Computed values

With r2SCAN, we obtain for monoclinic Ca8Rh2Cu (Cm, #8) a field gradient Vzz (Rh) of -5.58 ×10²¹ V/m², a field gradient's asymmetry (Rh) of 0.18, a field gradient Vzz (Cu) of 2.03 ×10²¹ V/m², a field gradient's asymmetry (Cu) of 0.65, a quadrupole coupling size (Cu) of 10.8 MHz and a highest NQR line (Cu) of 5.76 MHz. With r2SCAN, we obtain for Heusler ScAg2In a bulk modulus of 96 GPa. With r2SCAN, we obtain for Y2Cr4Al3C3 (C2/c) a nearest neighbours (Cr–C) of 1.99 Å, a nearest neighbours (Y–C) of 2.40 Å and a nearest neighbours (Al–Al) of 2.68 Å. With r2SCAN, we obtain for orthorhombic Sc3Mg13 (Amm2, #38) a unscreened plasma energy of free electrons of 3.11 eV, a least unscreened plasma energy over polarisations of 2.48 eV, a lowest plasmon of 11.33 eV, a plasmonic quality −ε1/ε2 at 633 nm of 0.84, a sunlight absorbed by an opaque piece of 28 % and a daylight through a 10 nm film of 27 %.